DFT results

Compound & Case & Theory & Remark & Si-Si distance at the transition state (a bond that the reaction breaks, shorter of two) [Å] & Si-Si distance at the transition state (a bond that the reaction breaks, longer of two) [Å] & Lower bound on the imaginary frequency of the first-order saddle point [cm⁻¹] \\
\hline
(2×1) Si(100) with Br on every dimer atom, one each & etch step (*Si)2SiBr2 → the surface without it + SiBr2(g) (SiBr2 leaving; once the site has reacted with 1 HBr), 1.18 nm² cell & r2SCAN+rVV10 & includes the strain of a crowded layer & 3.29 & 4.30 & 39 \\